First-principles data

Formula & Space group & Theory & E_b (hydrogenic donor) [meV] & Donor Bohr radius [Å] & Static dielectric constant for point-charge screening \\
\hline
YGa7N8 & Cm & DFT (r2SCAN) & 22.8 & 28.9 & 10.9 \\